compound, functional, d(Al–H) at the transition state for the bond being cleaved [Å], "ν‡ (magnitude of the imaginary frequency, fixed slab) [cm^-1]", net charge on the adsorbate at the saddle point (Bader partitioning) [e], E_ZPE(TS) − E_ZPE(IS) [eV]
the reaction AlHF* → AlF* + H* on Al-terminated NiAl(100), rev-vdW-DF2, 2.76, 515, -0.76, -0.06